When a Pb substitutional on Ga (PbGa) (site 3 of 7) in Ga7PAs5Sb (P1, No. 1) (1 in 14) is calculated with HSE06 hybrid DFT (remark: doubtful), the substitution energy is 1.97 eV.
When an Al substitutional on In (AlIn) in LuInO3 (Pnma, No. 62) (1 in 8) is calculated with r2SCAN meta-GGA, the calculated widest gap near the Fermi level is 3.415 eV and the calculated gap between filled and empty levels is 3.415 eV.
When CoNiPtSi3 (Pm, No. 6) is calculated with PET-OMat-S (machine-learned potential), the formation energy is -0.49 eV per atom.
When Ba2ZrCrO6 (I4/mmm, No. 139) is calculated with r2SCAN meta-GGA, the density of states within about 0.4 eV of the Fermi level is 0.323 states/eV per atom, the spin polarisation near the Fermi level is 99.91 % and the largest spin moment on one atom is 1.884 μB.
We ran r2SCAN meta-GGA on the (101) surface of Ag9Cu (P4/m) (10.1 Å film) and found that its work function is 4.04 eV.
We ran MACE-MPA-0 (machine-learned potential) on Cr substituting for Pt (next to 5 Se and 1 Te) in Pt2Se3Te (C2/m) (1 in 12) (remark: doubtful: it includes the strain energy of another functional's geometry) and found that its substitution energy is -0.02 eV.
We ran r²SCAN+SOC on a Sb substitutional on Te (SbTe) (next to 4 Ag and 2 Bi) in Ag3BiTe4 (C2/m, No. 12) (1 in 12) (remark: doubtful: it includes the strain energy of another functional's geometry) and found that its substitution energy is 0.55 eV.
We ran r2SCAN meta-GGA on Ca2Zn3Al (P63/mmc, No. 194) and found that its lattice constant a is 5.616 Å, its lattice constant c is 8.727 Å, its density is 4.225 g/cm³, its mean distance to the nearest neighbour is 2.860 Å and its mean distance from Zn to its 12 nearest neighbours is 3.003 Å.
We ran HSE06 hybrid DFT on a Pd substitutional on Ag (PdAg) in Ti2Ag (I4/mmm, No. 139) (1 in 9) and found that its density of states within about 0.4 eV of the Fermi level is 0.412 states/eV per atom.
When a Ta substitutional on Ti (TaTi) (site 1 of 2) in TiCo3 (C2/m, No. 12) (1 in 9) is calculated with r2SCAN meta-GGA (remark: doubtful), the substitution energy is 0.36 eV.
When Pd3Ag2Sn (P2/m, No. 10) is calculated with PET-OMat-S (machine-learned potential), the lowest optical phonon at the zone centre (negative if imaginary) is 49.06 cm⁻¹.
We ran rVV10 on TaNi2Te2 (Pnma, No. 62) and found that its formation energy is -0.30 eV per atom.
We ran r2SCAN meta-GGA on an O substitutional on S (OS) (next to 1 Ag, 2 Sc and 1 Zr) in ScAgZrS4 (Imma, No. 74) (1 in 16) and found that its calculated widest gap near the Fermi level is 0.871 eV and its calculated gap between filled and empty levels is 0.871 eV.
We ran HSE06 hybrid DFT on the (010) surface of In2AlBSb4 (Cm) (8.6 Å film) (remark: doubtful: it includes the strain energy of another functional's geometry) and found that its surface energy is 0.33 J/m².
We ran HSE06 hybrid DFT on a neutral Ga vacancy (site 3 of 3) in Ga3Al2N2As3 (Cm) (40-atom cell, from the pure elements) (remark: doubtful: it includes the strain energy of another functional's geometry) and found that its formation energy is 2.28 eV.
When a neutral missing Zn atom (VZn) (4-fold site) in La2AgZn3Ga4 (P-4m2, No. 115) (30-atom cell, from the pure elements) is calculated with HSE06 hybrid DFT (remark: doubtful: it includes the strain energy of another functional's geometry), the formation energy is 1.84 eV.
We ran DFT-LDA on a (110) slab of Mn2AlSi (P4/mmm, No. 123) (8.1 Å film) and found that its density of states within about 0.2 eV of the Fermi level is 0.657 states/eV per atom, its spin polarisation near the Fermi level is -19.08 % and its largest spin moment on one atom is 2.724 μB.
When ordered PbSnSe1.5Te0.5 (Amm2, No. 38) is calculated with HISS, the calculated band gap is 0.60 eV.
When a (010) slab of Sr2ZrO4 (Pbam, No. 55) (15.3 Å film) is calculated with HSE06 hybrid DFT, the mean distance to the nearest neighbour is 2.189 Å, the distance between the film's outermost nuclei is 13.84 Å and the shortest distance between two atoms is 2.034 Å.
We ran GGA-PBEsol on a (001) slab of NiAuSn4 (P21/c, No. 14) (6.6 Å film) and found that its density of states within about 0.2 eV of the Fermi level is 0.468 states/eV per atom.
In the lab, YAu2 (I4/mmm) shows a = 3.691, c = 8.959 Å (MoSi2 type). We ran r2SCAN meta-GGA on YAu2 (I4/mmm, No. 139) and found that its lattice constant a is 3.725 Å and its lattice constant c is 9.016 Å.
When V5Ga2Si (I4/mcm) is calculated with r²SCAN+rVV10, the density of states within about 0.4 eV of the Fermi level is 0.550 states/eV per atom.
When the (100) surface of RuRh2Pt (I4/mmm) (7.6 Å film) is calculated with HISS+SOC (remark: doubtful: it includes the strain energy of another functional's geometry), the surface energy is 2.95 J/m².
In the lab, undoped Zn2SiO4 (willemite, R-3) shows a band gap of 5.4 eV. We ran HSE06 hybrid DFT on Au substituting for Si in Zn2SiO4 (I-42d) (1 in 4) and found that its calculated widest gap near the Fermi level is 1.422 eV, its calculated gap between filled and empty levels is 1.340 eV, its net spin moment of the cell is 1 μB and its largest spin moment on one atom is 0.279 μB.
We ran HSE06 hybrid DFT on a Ta substitutional on Hf (TaHf) (3-fold site) in Hf4BiAsP2 (P-6m2, No. 187) (1 in 16) and found that its density of states within about 0.4 eV of the Fermi level is 0.198 states/eV per atom.
When Ti8C2N3 (C2/m, No. 12) is calculated with GGA-PBEsol, the bulk modulus is 193 GPa.
When the (010) surface of Au6Ag2Ge (Cmmm) (14.1 Å film) is calculated with PET-OMat-S (machine-learned potential), the surface energy is 0.81 J/m².
We ran GGA-PBEsol on a (100) slab of BaY2NiO5 (Immm, No. 71) (7.5 Å film) (remark: not the ground state) and found that its electron affinity is 2.85 eV.
When Ba2Ga4PSe7 (P2, No. 3) (far pair) is calculated with r2SCAN meta-GGA, the calculated widest gap near the Fermi level is 1.040 eV and the calculated gap between filled and empty levels is 0.262 eV.
When a (001) slab of ordered Si0.5Ge0.5 (P4122, No. 91) (9.7 Å film, hydrogen-capped) is calculated with optB86b-vdW, the electron affinity is 3.76 eV.
When the (101) surface of InGa2Te4 (I-42m) (10.9 Å film) is calculated with AM05, the ionization potential is 4.69 eV.
When a (11-20) slab of La2AgIn3 (P3m1, No. 156) (4.9 Å film) is calculated with r2SCAN meta-GGA, the work function is 3.69 eV.